Computed values

Calculations on LaClBrI (space group R3m) with DFT (LDA) yield a calculated bandgap of 2.3 eV.